{"formula": "dicobalt nitride", "case": "(100) thin film, about 8 Å thick, with copper in place of the outermost cobalt", "xc": "GGA-PBEsol", "average nearest-neighbour interatomic distance [Å]": 1.874, "thickness d from the bottommost to the topmost atom [Å]": 7.724, "nearest-neighbour separation between a substitutional atom and the host film [Å]": 1.964}
{"formula": "tetragonal Ag7Cu3 (110)", "sg": "P4/mmm", "case": "8.1-Å-thick slab", "xc": "r2SCAN meta-GGA", "average nearest-neighbour interatomic distance [Å]": 2.679, "vertical distance between the film's topmost and bottommost nuclei [Å]": 6.185, "shortest nearest-neighbor distance [Å]": 2.404}
{"formula": "hexagonal BaZnSi (11-20)", "sg": "P63/mmc", "case": "4.3-Å-thick slab", "xc": "r2SCAN meta-GGA", "average nearest-neighbour interatomic distance [Å]": 2.633, "vertical distance between the film's topmost and bottommost nuclei [Å]": 2.525, "shortest nearest-neighbor distance [Å]": 2.288}
{"formula": "PdAu8", "case": "(110) thin film, thickness ≈ 12 Å, indexed as {100} in the underlying cubic cell, Li substituted for the outermost Au", "xc": "GGA-PBEsol", "average nearest-neighbour interatomic distance [Å]": 2.659, "thickness d from the bottommost to the topmost atom [Å]": 9.363, "nearest-neighbour separation between a substitutional atom and the host film [Å]": 2.543}
{"formula": "AgCu3", "sg": "P4/nmm", "case": "(100) surface, 8.2 Å film", "xc": "r2SCAN meta-GGA", "average nearest-neighbour interatomic distance [Å]": 2.498, "vertical distance between the film's topmost and bottommost nuclei [Å]": 6.873, "shortest nearest-neighbor distance [Å]": 2.409}
{"formula": "rhombohedral ordered Mg0.5Cd0.5S0.5Te0.5 (11-20)", "sg": "R3m", "case": "8.6-Å-thick slab", "xc": "HSE06 hybrid DFT", "average nearest-neighbour interatomic distance [Å]": 2.529, "vertical distance between the film's topmost and bottommost nuclei [Å]": 7.576, "shortest nearest-neighbor distance [Å]": 2.367}
{"formula": "tetragonal LaScRhSi2 (100)", "sg": "I-4m2", "case": "4.2-Å-thick slab", "xc": "r2SCAN meta-GGA", "average nearest-neighbour interatomic distance [Å]": 2.591, "vertical distance between the film's topmost and bottommost nuclei [Å]": 3.957, "shortest nearest-neighbor distance [Å]": 2.415}
{"formula": "triclinic Sn3Se2S4", "sg": "P-1", "case": "two-dimensional crystal, layer count 2", "xc": "r2SCAN+D3(BJ)", "average nearest-neighbour interatomic distance [Å]": 2.594, "thickness d from the bottommost to the topmost atom [Å]": 9.324, "average layer-to-layer distance [Å]": 6.103}
{"formula": "tetragonal Mg3La4Ge (110)", "sg": "P4/mmm", "case": "8.3-Å-thick slab", "xc": "r2SCAN meta-GGA", "average nearest-neighbour interatomic distance [Å]": 3.264, "vertical distance between the film's topmost and bottommost nuclei [Å]": 5.712, "shortest nearest-neighbor distance [Å]": 3.068}
{"formula": "tetragonal Hf4NbN4 (001)", "sg": "I4/m", "case": "9.1-Å-thick slab", "xc": "r2SCAN meta-GGA", "average nearest-neighbour interatomic distance [Å]": 2.177, "vertical distance between the film's topmost and bottommost nuclei [Å]": 6.915, "shortest nearest-neighbor distance [Å]": 2.147}
{"formula": "hexagonal Sr6SiSn2 (10-10)", "sg": "P-62m", "case": "22.4-Å-thick slab", "xc": "r2SCAN meta-GGA", "average nearest-neighbour interatomic distance [Å]": 3.342, "vertical distance between the film's topmost and bottommost nuclei [Å]": 22.18, "shortest nearest-neighbor distance [Å]": 3.151}
{"formula": "tetragonal Ti5WMn4 (110)", "sg": "P4/mmm", "case": "8.4-Å-thick slab", "xc": "GGA-PBEsol", "average nearest-neighbour interatomic distance [Å]": 2.495, "vertical distance between the film's topmost and bottommost nuclei [Å]": 6.412, "shortest nearest-neighbor distance [Å]": 2.439}
{"formula": "V10Mn", "sg": "C2/m", "case": "(100) surface, 13.7 Å film", "xc": "r2SCAN meta-GGA", "average nearest-neighbour interatomic distance [Å]": 2.448, "vertical distance between the film's topmost and bottommost nuclei [Å]": 12.62, "shortest nearest-neighbor distance [Å]": 2.305}
{"formula": "Sc5RhPd4", "sg": "P4/mmm", "case": "(110) surface, 9.2 Å film", "xc": "r2SCAN meta-GGA", "average nearest-neighbour interatomic distance [Å]": 2.722, "vertical distance between the film's topmost and bottommost nuclei [Å]": 7.037, "shortest nearest-neighbor distance [Å]": 2.588}
{"formula": "orthorhombic Li5ReN4 (010)", "sg": "Pmmn", "case": "10.0-Å-thick slab", "xc": "GGA-PBEsol", "average nearest-neighbour interatomic distance [Å]": 1.911, "vertical distance between the film's topmost and bottommost nuclei [Å]": 9.566, "shortest nearest-neighbor distance [Å]": 1.807}
{"formula": "orthorhombic ordered BaSe0.5Te0.5 (010)", "sg": "Pmmn", "case": "6.8-Å-thick slab", "xc": "HSE06 hybrid DFT", "average nearest-neighbour interatomic distance [Å]": 3.294, "vertical distance between the film's topmost and bottommost nuclei [Å]": 3.652, "shortest nearest-neighbor distance [Å]": 3.204}
{"formula": "RbNa4I5", "sg": "C2/m", "case": "(110) surface, 8.8 Å film", "xc": "HSE06 hybrid DFT", "average nearest-neighbour interatomic distance [Å]": 3.045, "vertical distance between the film's topmost and bottommost nuclei [Å]": 8.291, "shortest nearest-neighbor distance [Å]": 2.879}
{"formula": "monoclinic K2PbSSe (010)", "sg": "P21/m", "case": "6.5-Å-thick slab", "xc": "HSE06 hybrid DFT", "average nearest-neighbour interatomic distance [Å]": 2.808, "vertical distance between the film's topmost and bottommost nuclei [Å]": 5.933, "shortest nearest-neighbor distance [Å]": 2.506}
{"formula": "monoclinic HgGeSe (010)", "sg": "P21/m", "case": "7.9-Å-thick slab", "xc": "GGA-PBEsol", "average nearest-neighbour interatomic distance [Å]": 2.695, "vertical distance between the film's topmost and bottommost nuclei [Å]": 6.601, "shortest nearest-neighbor distance [Å]": 2.586}
{"formula": "monoclinic Sc2AlNbO7 (010)", "sg": "Cm", "case": "4.4-Å-thick slab", "xc": "HSE06 hybrid DFT", "average nearest-neighbour interatomic distance [Å]": 1.825, "vertical distance between the film's topmost and bottommost nuclei [Å]": 3.140, "shortest nearest-neighbor distance [Å]": 1.736}
{"formula": "rhombohedral trimagnesium dibismuthide (0001)", "sg": "R-3c", "case": "11.5-Å-thick slab", "xc": "r2SCAN meta-GGA", "average nearest-neighbour interatomic distance [Å]": 2.874, "vertical distance between the film's topmost and bottommost nuclei [Å]": 11.60, "shortest nearest-neighbor distance [Å]": 2.791}
{"formula": "MnCu2Ga", "sg": "Fm-3m", "case": "(110) surface, 8.3 Å film", "xc": "GGA-PBEsol", "average nearest-neighbour interatomic distance [Å]": 2.515, "vertical distance between the film's topmost and bottommost nuclei [Å]": 6.800, "shortest nearest-neighbor distance [Å]": 2.499}
{"formula": "MgIr2Sn2", "case": "(10-10) thin film, ~12 Å thick, indexed on the ordered crystal's axes, outermost Ir replaced by Ru", "xc": "GGA-PBEsol", "average nearest-neighbour interatomic distance [Å]": 2.643, "thickness d from the bottommost to the topmost atom [Å]": 10.25, "nearest-neighbour separation between a substitutional atom and the host film [Å]": 2.557}
{"formula": "orthorhombic KTlSe3 (110)", "sg": "Cmc21", "case": "12.0-Å-thick slab", "xc": "HSE06 hybrid DFT", "average nearest-neighbour interatomic distance [Å]": 2.726, "vertical distance between the film's topmost and bottommost nuclei [Å]": 11.17, "shortest nearest-neighbor distance [Å]": 2.349}